Relaxed structures from a DFT study of these cases:
- a regular Si-Si bond with added F near the interface of SiO2 on Si(001) (model 2)
- a regular Si-Si bond near the interface of SiO2 on Si(001) (model 2)

They can include metastable forms and reference structures, such as a clean host or a free molecule. Learned potentials proposed many of the starting structures, and made any amorphous part.

A periodic cell (FH6O84Si167, charge -1), relaxed in HSE06:
258
Lattice="12.1738 0 0 0 12.1738 0 0.0833 -0.0539 29.9199" pbc="T T T"
H 12.087 8.158 0.062
Si 9.039 6.94 0.215
Si 7.021 10.745 0.547
Si 4.098 5.248 0.674
O 7.824 7.918 0.678
Si 0.922 0.404 0.833
O 8.592 5.563 0.932
H 3.522 1.226 1.136
Si 10.049 3.006 1.112
O 3.866 6.794 1.076
Si 11.133 7.745 1.103
Si 4.908 1.756 1.232
Si 0.007 4.099 1.238
O 2.032 11.424 1.162
Si 10.9 11.637 1.276
Si 7.299 8.838 1.949
O 2.971 9.095 1.894
Si 6.141 0.047 2.22
Si 8.723 4.589 2.243
Si 1.118 2.333 2.304
Si 4.729 3.755 2.374
Si 3.528 7.648 2.425
Si 9.91 1.144 2.494
Si 12.032 6.067 2.479
Si 10.977 9.646 2.475
Si 2.501 10.557 2.465
Si 6.726 4.267 3.54
Si 5.574 8.001 3.514
Si 7.918 0.656 3.644
Si 9.015 9.184 3.625
Si 4.344 11.489 3.617
Si 2.946 2.999 3.679
Si 1.78 6.673 3.708
Si 10.255 5.455 3.831
Si 0.622 10.213 3.833
Si 11.635 1.809 3.881
Si 6.114 6.12 4.897
Si 3.665 1.157 4.973
Si 7.293 2.472 4.994
Si 2.375 4.831 5.048
Si 9.619 7.347 5.048
Si 4.925 9.71 5.021
Si 8.476 10.987 5.021
Si 0.033 12.098 5.128
Si 10.955 3.65 5.162
Si 1.206 8.422 5.172
Si 5.471 1.821 6.348
Si 4.274 5.47 6.304
Si 1.881 0.554 6.411
Si 9.096 3.026 6.427
Si 7.838 6.695 6.404
Si 11.483 7.878 6.431
Si 3.088 9.085 6.402
Si 6.69 10.351 6.406
Si 10.321 11.53 6.401
Si 0.602 4.263 6.484
Si 6.078 0.002 7.733
Si 4.864 3.649 7.71
Si 3.662 7.261 7.74
Si 9.723 1.183 7.756
Si 1.236 2.388 7.762
Si 8.482 4.865 7.762
Si 12.124 6.08 7.814
Si 7.259 8.518 7.765
Si 10.92 9.718 7.776
Si 2.465 10.91 7.767
Si 7.905 0.571 9.101
Si 11.572 1.764 9.107
Si 3.051 3.025 9.108
Si 6.667 4.24 9.117
Si 10.302 5.449 9.149
Si 1.815 6.705 9.114
Si 5.444 7.906 9.126
Si 9.091 9.103 9.114
Si 0.604 10.32 9.105
Si 4.274 11.559 9.11
Si 7.269 2.377 10.449
Si 10.932 3.584 10.45
Si 2.424 4.862 10.443
Si 3.65 1.188 10.48
Si 6.074 6.088 10.468
Si 9.709 7.304 10.482
Si 1.207 8.525 10.498
Si 4.845 9.745 10.48
Si 8.504 10.927 10.473
Si 12.18 12.12 10.498
Si 5.468 1.775 11.85
Si 9.103 2.938 11.788
Si 0.587 4.237 11.774
Si 4.245 5.477 11.808
Si 7.888 6.722 11.835
Si 11.529 7.92 11.845
Si 6.671 10.36 11.823
Si 10.344 11.476 11.843
Si 1.845 0.541 11.862
Si 3.022 9.174 11.859
Si 1.236 2.422 13.112
Si 4.881 3.642 13.147
Si 8.492 4.806 13.054
Si 12.114 6.054 13.122
Si 3.662 7.328 13.138
Si 9.679 1.101 13.175
Si 7.305 8.588 13.197
Si 6.001 12.11 13.249
Si 10.961 9.706 13.306
Si 2.423 10.93 13.349
Si 11.574 1.748 14.389
Si 10.255 5.402 14.434
Si 1.776 6.74 14.389
Si 3.063 3.025 14.478
Si 6.729 4.252 14.477
Si 5.473 7.985 14.507
Si 7.845 0.491 14.575
Si 9.094 9.16 14.659
Si 0.583 10.313 14.756
Si 4.269 11.444 14.756
Si 10.96 3.545 15.708
Si 2.544 4.974 15.673
Si 6.333 6.191 15.742
Si 7.381 2.433 15.81
Si 9.354 7.108 15.81
Si 3.66 1.262 15.925
Si 12.136 0.124 15.972
Si 1.093 8.326 16.002
Si 8.441 10.953 16.141
Si 4.683 9.481 16.162
O 7.837 6.635 16.374
Si 0.581 4.449 16.879
Si 4.282 5.982 16.984
Si 9.339 2.575 17.131
Si 11.385 7.23 17.084
Si 10.082 0.256 17.19
Si 5.562 1.963 17.173
Si 1.776 0.91 17.298
O 11.874 5.719 17.426
Si 2.935 7.893 17.549
Si 6.66 9.905 17.478
O 5.348 3.264 18.123
O 6.056 0.789 18.167
H 2.14 11.964 18.201
F 1.977 6.74 18.335
Si 1.452 3.005 18.456
O 9.125 3.324 18.605
O 11.232 7.882 18.557
Si 4.282 4.366 18.65
O 2.9 3.567 18.954
O 3.199 8.719 18.968
O 10.058 10.139 19.05
Si 6.021 11.569 18.969
Si 7.195 8.413 19.339
Si 10.539 11.651 19.338
O 6.248 7.08 19.478
O 8.764 7.957 19.53
Si 10.234 8.627 19.548
O 4.552 11.427 19.647
O 0.498 2.952 19.768
O 12.098 11.743 19.823
O 4.816 4.935 20.072
Si 8.914 3.17 20.204
O 7.104 11.655 20.181
O 7.924 1.934 20.494
Si 3.014 8.398 20.545
H 6.851 9.218 20.535
O 9.671 0.002 20.606
Si 5.362 6.343 20.632
O 2.35 0.029 20.821
O 10.332 2.868 20.91
O 8.252 4.454 20.948
Si 8.146 0.409 20.972
O 4.096 7.278 21.036
O 1.492 8.022 20.961
O 10.997 8.691 20.965
Si 3.697 11.308 20.998
Si 11.914 2.772 21.165
Si 0.769 12.133 21.157
O 3.34 9.774 21.325
Si 0.062 7.958 21.702
O 0.204 1.345 21.76
O 11.78 6.413 21.789
O 6.309 5.951 21.902
O 4.588 11.82 22.241
O 0.107 3.88 22.266
Si 7.345 4.757 22.266
O 0.619 11.008 22.28
H 7.957 0.263 22.418
O 6.59 3.39 22.733
Si 12.017 5.314 22.927
O 0.119 8.656 23.177
Si 12.218 10.229 23.548
O 8.246 5.194 23.55
O 1.149 5.774 23.737
Si 4.609 0.046 23.792
O 4.96 1.612 23.837
O 10.706 10.756 23.801
O 10.803 5.335 23.981
Si 6.132 2.667 24.103
O 3.155 11.926 24.436
Si 9.426 4.806 24.591
O 5.718 11.421 24.639
O 7.356 1.889 24.838
O 9.58 3.199 24.75
O 8.208 10.659 24.802
O 0.965 10.522 24.855
O 3.228 5.197 25.034
O 5.568 6.399 24.952
O 6.323 8.904 24.969
Si 9.731 11.112 25.034
O 5.532 3.797 25.077
O 9.675 0.554 25.232
Si 1.645 5.395 25.204
Si 8.858 1.937 25.447
Si 6.726 10.414 25.364
Si 4.743 5.122 25.495
Si 2.379 10.994 25.489
O 0.965 3.977 25.637
Si 6.031 7.626 25.889
O 3.29 9.72 25.895
O 9.18 5.485 26.049
O 1.279 6.615 26.211
O 10.313 10.199 26.234
O 2.89 2.442 26.601
O 7.356 7.247 26.728
O 0.434 1.562 26.85
Si 1.361 2.912 26.796
O 4.847 7.934 26.942
O 2.131 11.766 26.884
O 8.794 2.232 27.032
O 6.657 10.555 26.995
O 4.738 5.175 27.112
H 3.609 2.671 27.194
Si 8.264 6.029 27.266
Si 3.715 9.014 27.294
O 12.013 8.507 27.503
Si 1.085 7.434 27.595
Si 11.124 9.88 27.58
Si 0.894 0.232 27.688
O 7.299 4.816 27.76
O 2.416 8.302 27.935
O 12.005 11.207 27.872
O 5.416 2.925 28.089
O 1.125 3.701 28.169
Si 5.765 4.515 28.151
O 5.486 0.3 28.283
O 4.403 10.066 28.328
Si 5.819 10.876 28.37
O 9.277 0.159 28.521
Si 8.872 1.725 28.546
O 9.128 6.589 28.524
O 0.911 6.287 28.743
O 9.998 9.793 28.765
Si 5.85 1.681 29.048
O 1.264 0.733 29.184
O 7.444 1.825 29.285
Si 1.293 4.798 29.318
O 9.86 2.649 29.424
O 5.473 5.126 29.608
Si 9.387 11.094 29.596
O 2.861 4.733 29.775

A periodic cell (FH6O84Si167, charge -1), relaxed in HSE06:
258
Lattice="12.1738 0 0 0 12.1738 0 0.0833 -0.0539 29.9199" pbc="T T T"
H 12.092 8.156 0.058
Si 9.045 6.938 0.218
Si 7.025 10.739 0.542
Si 4.102 5.247 0.672
O 7.831 7.916 0.68
Si 0.929 0.398 0.825
O 8.596 5.561 0.935
H 3.523 1.223 1.147
Si 10.048 3.002 1.099
O 3.882 6.795 1.075
Si 11.14 7.743 1.102
Si 4.911 1.75 1.233
Si 0.006 4.095 1.23
O 2.041 11.422 1.16
Si 10.908 11.632 1.273
O 2.981 9.094 1.893
Si 7.306 8.837 1.95
Si 6.147 0.042 2.218
Si 8.729 4.585 2.243
Si 1.124 2.332 2.295
Si 4.737 3.753 2.37
Si 3.538 7.648 2.424
Si 9.916 1.142 2.486
Si 12.04 6.064 2.474
Si 10.987 9.644 2.475
Si 2.509 10.556 2.464
Si 6.733 4.268 3.539
Si 5.582 8.002 3.516
Si 7.925 0.655 3.639
Si 9.023 9.185 3.625
Si 4.351 11.489 3.617
Si 2.952 3 3.674
Si 1.788 6.673 3.704
Si 10.264 5.455 3.829
Si 0.631 10.214 3.833
Si 11.641 1.81 3.873
Si 6.125 6.122 4.897
Si 3.673 1.16 4.969
Si 7.302 2.473 4.99
Si 2.385 4.833 5.045
Si 9.63 7.347 5.047
Si 4.934 9.712 5.023
Si 8.485 10.99 5.02
Si 0.04 12.102 5.124
Si 10.966 3.651 5.157
Si 1.217 8.423 5.171
Si 5.48 1.827 6.346
Si 4.284 5.473 6.303
Si 1.887 0.56 6.407
Si 9.106 3.029 6.422
Si 7.849 6.699 6.404
Si 11.494 7.882 6.43
Si 3.099 9.088 6.403
Si 6.699 10.357 6.407
Si 10.329 11.536 6.4
Si 0.613 4.268 6.48
Si 6.09 0.012 7.733
Si 4.875 3.655 7.711
Si 3.676 7.263 7.741
Si 9.733 1.191 7.756
Si 1.247 2.395 7.761
Si 8.495 4.867 7.76
Si 12.137 6.084 7.812
Si 7.273 8.526 7.765
Si 10.93 9.724 7.774
Si 2.473 10.918 7.762
Si 7.914 0.585 9.104
Si 11.582 1.776 9.105
Si 3.061 3.034 9.108
Si 6.682 4.244 9.117
Si 10.314 5.454 9.146
Si 1.828 6.71 9.114
Si 5.461 7.909 9.127
Si 9.102 9.115 9.117
Si 0.614 10.328 9.101
Si 4.28 11.575 9.104
Si 2.434 4.869 10.449
Si 3.659 1.2 10.484
Si 7.282 2.389 10.461
Si 10.942 3.594 10.453
Si 6.102 6.091 10.472
Si 9.722 7.311 10.478
Si 1.216 8.532 10.493
Si 4.854 9.758 10.464
Si 8.524 10.946 10.475
Si 12.194 12.132 10.491
Si 9.116 2.956 11.8
Si 0.595 4.246 11.782
Si 4.269 5.479 11.802
Si 7.918 6.716 11.847
Si 11.54 7.926 11.839
Si 3.035 9.189 11.844
Si 6.676 10.378 11.804
Si 10.365 11.506 11.848
Si 1.85 0.565 11.863
Si 5.473 1.796 11.859
Si 1.227 2.431 13.13
Si 8.532 4.816 13.096
Si 12.101 6.059 13.126
Si 3.673 7.337 13.112
Si 9.724 1.136 13.191
Si 4.89 3.661 13.171
Si 7.322 8.608 13.165
Si 6.027 12.126 13.244
Si 10.979 9.721 13.289
Si 2.423 10.941 13.333
Si 1.794 6.726 14.349
Si 11.576 1.83 14.458
Si 3.055 3.047 14.485
Si 6.75 4.26 14.498
Si 10.302 5.361 14.504
Si 5.503 7.957 14.47
Si 7.877 0.518 14.558
Si 9.099 9.189 14.623
Si 0.596 10.323 14.747
Si 4.261 11.506 14.732
Si 2.534 4.991 15.68
Si 7.451 2.442 15.814
Si 6.347 6.203 15.77
Si 9.361 7.146 15.756
Si 3.674 1.302 15.937
Si 11.192 3.638 15.886
Si 12.153 0.135 15.96
Si 1.149 8.314 15.953
Si 4.844 9.56 16.084
Si 8.486 10.987 16.116
O 7.854 6.69 16.367
Si 4.255 6.018 16.975
Si 11.37 7.338 17.038
Si 5.607 2.004 17.148
Si 9.431 2.634 17.115
Si 10.114 0.275 17.196
Si 1.776 0.929 17.286
Si 0.833 4.803 17.298
Si 3.212 8.184 17.259
O 11.662 5.785 17.407
Si 6.737 9.967 17.502
O 5.443 3.381 17.997
O 6.002 0.857 18.221
H 2.147 11.984 18.19
F 1.667 5.835 18.39
O 11.31 8.149 18.441
Si 1.531 2.986 18.513
O 9.131 3.348 18.599
Si 4.32 4.365 18.636
O 3.026 8.523 18.861
O 3.052 3.407 18.975
Si 6.018 11.621 18.985
O 9.887 10.177 19.199
Si 7.28 8.403 19.308
O 8.83 7.855 19.388
Si 10.491 11.666 19.364
O 6.262 7.132 19.47
Si 10.238 8.648 19.512
O 4.538 11.382 19.614
O 12.058 11.693 19.833
O 0.629 2.856 19.862
O 4.895 4.926 20.044
Si 8.942 3.208 20.195
O 7.07 11.72 20.22
O 7.918 2.002 20.509
Si 2.952 8.303 20.46
H 7.062 9.224 20.521
O 9.656 0.099 20.616
Si 5.39 6.35 20.606
O 2.321 0 20.802
O 10.374 2.894 20.872
O 1.458 7.902 20.933
O 10.983 8.603 20.934
Si 8.129 0.479 20.991
O 8.297 4.493 20.961
O 4.083 7.245 20.968
Si 3.653 11.252 20.95
Si 11.938 2.721 21.198
O 3.262 9.712 21.178
Si 0.742 12.086 21.158
Si 12.209 7.875 21.689
O 0.148 1.269 21.8
O 11.743 6.335 21.792
O 6.33 5.977 21.887
O 4.539 11.696 22.222
O 0.118 3.811 22.325
Si 7.363 4.778 22.264
O 0.628 10.936 22.262
H 7.944 0.328 22.437
O 6.601 3.412 22.722
Si 12.012 5.259 22.947
O 0.098 8.598 23.154
Si 12.218 10.172 23.534
O 8.25 5.208 23.562
O 4.985 1.559 23.726
O 1.146 5.76 23.73
Si 4.603 -0.002 23.751
O 10.713 10.718 23.795
O 10.811 5.297 24.013
Si 6.12 2.641 24.059
O 3.157 11.916 24.431
Si 9.42 4.79 24.603
O 5.717 11.386 24.606
O 9.553 3.179 24.744
O 7.335 1.867 24.817
O 0.978 10.467 24.832
O 8.207 10.624 24.781
O 5.597 6.351 24.948
O 5.473 3.738 25.043
O 3.227 5.213 25.031
O 6.322 8.871 24.961
Si 9.727 11.087 25.018
O 9.657 0.53 25.208
Si 1.644 5.392 25.201
Si 6.723 10.385 25.345
Si 8.835 1.911 25.433
Si 4.742 5.088 25.482
Si 2.38 10.97 25.472
O 0.975 3.971 25.637
Si 6.033 7.592 25.882
O 3.304 9.707 25.883
O 9.181 5.465 26.062
O 1.266 6.612 26.202
O 10.305 10.188 26.23
O 2.896 2.423 26.593
O 7.354 7.23 26.736
O 0.437 1.555 26.845
Si 1.369 2.902 26.793
O 4.836 7.897 26.921
O 2.117 11.743 26.863
O 8.771 2.2 27.019
O 6.655 10.543 26.975
O 4.745 5.138 27.098
H 3.617 2.655 27.183
Si 8.265 6.014 27.276
Si 3.72 8.992 27.28
O 12.01 8.502 27.499
Si 1.08 7.428 27.587
Si 11.119 9.872 27.576
Si 0.893 0.22 27.677
O 7.303 4.796 27.766
O 2.414 8.293 27.923
O 11.997 11.203 27.865
O 5.42 2.905 28.09
Si 5.767 4.494 28.149
O 1.143 3.69 28.168
O 5.482 0.28 28.28
O 4.416 10.036 28.317
Si 5.824 10.858 28.357
O 9.286 0.148 28.519
Si 8.868 1.71 28.538
O 9.129 6.581 28.528
O 0.908 6.28 28.734
O 9.997 9.783 28.764
Si 5.849 1.659 29.048
O 1.273 0.717 29.173
O 7.442 1.799 29.285
Si 1.296 4.794 29.314
O 9.851 2.649 29.409
O 5.471 5.118 29.598
Si 9.391 11.086 29.597
O 2.86 4.739 29.78
